Calculated properties

Task: estimate the PBE+D3(BJ) result for Se₄SnV (space group P3̄m1) (biaxial ε∥ = -1.2%, (0001) plane).
Answer: strain normal to the (0001) plane 1.270 %

Q: What does DFT (LDA) give for C₃Cr₂Nb₂Si (space group P3m1) (biaxial ε∥ = -0.5%, (0001) plane)?
A: The strain normal to the (0001) plane is 0.509 %.

Task: estimate the DFT (PBE) result for NW₂ (space group P3̄1m) (biaxial ε∥ = +2%, (0001) plane).
Answer: strain normal to the (0001) plane -2.426 %

Task: estimate the DFT (PBE) result for HfMoN₂ (space group P6̄m2) (biaxial ε∥ = -1%, (0001) plane).
Answer: strain normal to the (0001) plane 0.901 %

Task: estimate the DFT (PBE) result for As₂MnNi (space group P3̄m1) (biaxial ε∥ = -3.6%, (0001) plane) (remark: not the ground state).
Answer: strain normal to the (0001) plane 3.983 %

Task: estimate the DFT (PBEsol) result for LaLuO₃ (space group P3m1) (biaxial ε∥ = +1%, (0001) plane).
Answer: strain normal to the (0001) plane -1.164 %

Q: What does PBE+D3(BJ) give for PtS2 (space group P-3m1) (+2% biaxial strain in the (0001) plane)?
A: The strain normal to the (0001) plane is -2.921 %.

Task: estimate the DFT (PBE) result for AlIn₃N₄ (space group R3m) (biaxial ε∥ = -0.8%, (0001) plane).
Answer: strain normal to the (0001) plane 0.442 %

Q: What does PBE+D3(BJ) give for S₇SeW₄ (space group P3m1) (biaxial ε∥ = +0.5%, (0001) plane)?
A: The strain normal to the (0001) plane is -0.161 %.

Q: What does DFT (PBE) give for Co₄Fe₂PbSi (space group R3̄m) (biaxial ε∥ = +0.5%, (0001) plane)?
A: The strain normal to the (0001) plane is -0.630 %.

Task: estimate the DFT (r2SCAN) result for V2AlC MAX phase (space group P63/mmc) (+1% biaxial strain in the (0001) plane).
Answer: strain normal to the (0001) plane -0.635 %

Q: What does DFT (r2SCAN) give for CN₃Zr₆ (space group R3) (biaxial ε∥ = -4.5%, (0001) plane)?
A: The strain normal to the (0001) plane is 3.239 %.

Task: estimate the DFT (PBE) result for rhombohedral perovskite AlLaO₃ (biaxial ε∥ = +0.8%, (0001) plane).
Answer: strain normal to the (0001) plane -0.355 %

Q: What does DFT (PBEsol) give for α-NiS (space group P63/mmc) (+2% biaxial strain in the (0001) plane)?
A: The strain normal to the (0001) plane is -1.739 %.

Q: What does PBE+D3(BJ) give for In₂S₆Zn₃ (space group P3m1) (biaxial ε∥ = +3.6%, (0001) plane)?
A: The strain normal to the (0001) plane is -3.361 %.

Q: What does DFT (PBEsol) give for LiMgMn₃O₈Zn (space group R3m) (biaxial ε∥ = -1.5%, (0001) plane)?
A: The strain normal to the (0001) plane is 1.076 %.

Task: estimate the rev-vdW-DF2 result for Bi₂GeSb₂Te₇ (space group P3̄m1) (biaxial ε∥ = +1%, (0001) plane).
Answer: strain normal to the (0001) plane -1.096 %

Task: estimate the PBE+D3(BJ) result for RuS₈Ta₄ (space group P3̄m1) (biaxial ε∥ = +1.5%, (0001) plane).
Answer: strain normal to the (0001) plane -0.673 %

Q: What does DFT (LDA) give for Sr3CdIrO6 (space group R-3c) (-1.6% biaxial strain in the (0001) plane)?
A: The strain normal to the (0001) plane is 1.096 %.

Q: What does DFT (PBEsol) give for In6WO12 (space group R-3) (+1.5% biaxial strain in the (0001) plane)?
A: The strain normal to the (0001) plane is -1.283 %.

Q: What does DFT (PBEsol) give for CoGeTi (space group P6̄2m) (biaxial ε∥ = -0.8%, (0001) plane)?
A: The strain normal to the (0001) plane is 0.835 %.

Task: estimate the DFT (PBE) result for C₅GeSi₄ (space group R3m) (biaxial ε∥ = +3%, (0001) plane).
Answer: strain normal to the (0001) plane -0.531 %

Task: estimate the r2SCAN+D3(BJ) result for GaIn₃Te₄ (space group P3m1) (biaxial ε∥ = -2%, (0001) plane).
Answer: strain normal to the (0001) plane 1.468 %

Q: What does DFT (PBEsol) give for Hf₃N₅V₂ (space group R3̄m) (biaxial ε∥ = +3%, (0001) plane)?
A: The strain normal to the (0001) plane is -2.538 %.